Computed values

We ran DFT-r2SCAN on PdIBr in I-4 and found that its bulk modulus is 17 GPa.
We ran DFT-HSE06 on Y3O3N in R-3m and found that its theoretical least direct gap is 3.34 eV, its density is 4.99 g/cm³ and its energy above competing phases is 134 meV/atom.
When the (01-15) surface of LiBeSb in R3m is calculated with r2SCAN+rVV10, the surface energy is 0.8 J/m2.
We ran Boltzmann equation in r2SCAN+U on murdochite (PbCu6O8) (temperature: 300, grain: 50) and found that its mean width of the phonons, as a share of their frequency, at 300 K by the Boltzmann equation in r2SCAN+U is 1.08 % and its share of the lattice thermal conductivity that is tunnelling between modes at 300 K by the Boltzmann equation in r2SCAN+U is 1.79 %.
When CuPb2 in P42/mnm is calculated with DFT-r2SCAN, the volume is 27 Å³/atom.
When the (01-12) surface of TlIn2I3 in P-3m1 is calculated with r2SCAN+rVV10, the surface energy is 0.3 J/m2.
When BaSrCu12O8 in P2_1 (temperature: 300) is calculated with Boltzmann equation in PET-MAD, on a structure that the potential relaxed and DFT didn't, the mean lattice thermal conductivity at 300 K by the Boltzmann equation in a learned potential is 0.60 W/(m K), the lattice thermal conductivity in its best direction at 300 K by the Boltzmann equation in a learned potential is 0.65 W/(m K), the lattice thermal conductivity in its worst direction at 300 K by the Boltzmann equation in a learned potential is 0.51 W/(m K), the ratio of the best direction's lattice thermal conductivity to the worst's at 300 K by the Boltzmann equation in a learned potential is 1.27, the mean lattice thermal conductivity with one isotope of each element at 300 K by the Boltzmann equation in a learned potential is 0.60 W/(m K) and the mean width of the phonons, as a share of their frequency, at 300 K by the Boltzmann equation in a learned potential is 5.52 %.
When Sc4C3 in I-43d (temperature: 300) is calculated with Boltzmann equation in PET-MAD, on a structure that the potential relaxed and DFT didn't, the share of the lattice thermal conductivity that is tunnelling between modes at 300 K by the Boltzmann equation in a learned potential is 7.50 %, the share of the heat-carrying phonons' scattering that is by four-phonon collisions at 300 K by the Boltzmann equation in a learned potential is 10.1 %, the free path beyond which half of the heat is carried at 300 K by the Boltzmann equation in a learned potential is 19.7 nm, the lattice thermal conductivity along a at 300 K by the Boltzmann equation in a learned potential is 11.06 W/(m K), the lattice thermal conductivity along b at 300 K by the Boltzmann equation in a learned potential is 11.06 W/(m K) and the lattice thermal conductivity along c at 300 K by the Boltzmann equation in a learned potential is 11.06 W/(m K).
We ran r2SCAN+U on AgCuO2 in P6_3/mmc and found that its shear modulus is 40 GPa and its Young's modulus is 111 GPa.
We ran r2SCAN+rVV10 on MgZnTeSe in R3m and found that its magnetic moment is 0.0 μB/atom.
We ran r2SCAN+rVV10 on Pb3Bi2Te6 in Fddd (remark: without LO-TO splitting) and found that its highest zone-center phonon is 125 cm-1.
We ran DFT-PBEsol on MnCoGe in Pnma and found that its density is 8.36 g/cm³, its energy above competing phases is 35 meV/atom and its states at Fermi level is 0.59 per eV per atom.
We ran DFT-r2SCAN on Ni2Al3Si in P-4m2 and found that its density is 4.38 g/cm³, its energy above competing phases is 46 meV/atom, its cohesive energy is 4.61 eV/atom and its states at Fermi level is 0.36 per eV per atom.
We ran r2SCAN+rVV10 on tin(IV) sulfide in Fd-3m and found that its volume is 23 Å³/atom.
When CuAlGe2P4 in I-42m is calculated with HSE06+D3, the electronic permittivity is 10.45, the lowest optical vibration at Γ is 108 cm⁻¹ and the highest vibration at Γ, with the longitudinal shift is 490 cm⁻¹.
When Na2LiMgB6C6 in P312 is calculated with DFT-r2SCAN, the shear modulus is 85 GPa and the Young's modulus is 212 GPa.